Ti₂InN MAX phase, under uniaxial strain of -2.25% in the [112̄0] direction; GGA-PBEsol; density of electronic states g(E) within roughly 0.2 eV on either side of the Fermi level: 0.503 states/eV per atom; energy difference ΔE with respect to the unstrained lattice: 5.165 meV per atom; uniaxial stress (tension positive): -5.487 GPa